Computed values

Ba2SrTi3O9 [P-3m1], -1% uniaxial strain along [11-20]; DFT-PBE; mean atomic volume: 12.8 Å³ per atom
trigonal In₂AsSb [#156], at p = 1.5 GPa; rSCAN; mean atomic volume: 30.7 Å³ per atom